DFT results

## Hg3BeTe4 [I-42m, No. 121]
the study of doping limits (r2SCAN+rVV10, against HSE06's band edges) results
n-type doping limit below the conduction-band bottom: 0.07 eV
p-type doping limit above the valence-band top: -0.35 eV

## SrBe2N2 [I4/mcm, No. 140]
the study of doping limits (r2SCAN, against HSE06's band edges) results
n-type doping limit below the conduction-band bottom: -0.93 eV
p-type doping limit above the valence-band top: 0.41 eV
lower doping limit: -0.93 eV

## Ba4SbCl5 [Immm]
the study of doping limits (r2SCAN, against HSE06's band edges) results
n-type doping limit below the conduction-band bottom: -0.392 eV
p-type doping limit above the valence-band top: 0.30 eV

## NaZn2GaTe4 [I-42m, No. 121]
the study of doping limits (r2SCAN, against HSE06's band edges) results
n-type doping limit below the conduction-band bottom: 0.60 eV
p-type doping limit above the valence-band top: 0.94 eV
lower doping limit: 0.60 eV

## Cu2WO4 [P-1]
the study of doping limits (r2SCAN, against HSE06's band edges) results
n-type doping limit below the conduction-band bottom: 1.071 eV
p-type doping limit above the valence-band top: 0.06 eV

## orthorhombic ZnSnN2 [Pna21, No. 33]
the study of doping limits (r2SCAN, against HSE06's band edges) results
n-type doping limit below the conduction-band bottom: -0.97 eV
p-type doping limit above the valence-band top: 0.90 eV
lower doping limit: -0.97 eV

## Ag2InAlTe2Se2 [C2]
the study of doping limits (r2SCAN+rVV10, against HSE06's band edges) results
n-type doping limit below the conduction-band bottom: 0.43 eV
p-type doping limit above the valence-band top: 0.16 eV

## AgCdGaTe3 [Cm, No. 8]
the study of doping limits (r2SCAN+rVV10, against HSE06's band edges) results
n-type doping limit below the conduction-band bottom: 0.157 eV
p-type doping limit above the valence-band top: -0.05 eV

## ordered CdTe0.8S0.2 [R3m, No. 160]
the study of doping limits (r2SCAN, against HSE06's band edges) results
n-type doping limit below the conduction-band bottom: -0.621 eV
p-type doping limit above the valence-band top: -0.19 eV

## RbYS4 [P4/nbm]
the study of doping limits (r2SCAN+rVV10, against HSE06's band edges) results
n-type doping limit below the conduction-band bottom: 1.31 eV
p-type doping limit above the valence-band top: -1.40 eV
lower doping limit: -1.40 eV

## Hg2TeO5 [C2/c, No. 15]
the study of doping limits (r2SCAN, against HSE06's band edges) results
n-type doping limit below the conduction-band bottom: -1.74 eV
p-type doping limit above the valence-band top: 1.66 eV
lower doping limit: -1.74 eV

## rock-salt BaS [Fm-3m]
the study of doping limits (r2SCAN, against HSE06's band edges) results
n-type doping limit below the conduction-band bottom: -1.53 eV
p-type doping limit above the valence-band top: -0.07 eV